DFT results

Formula, Symmetry, System, Functional, Electronic DOS in a window of about ±0.2 eV centered on the Fermi energy [states/eV per atom]
Al3RhMg2, R-3m, at 15 GPa, DFT (r2SCAN), 0.280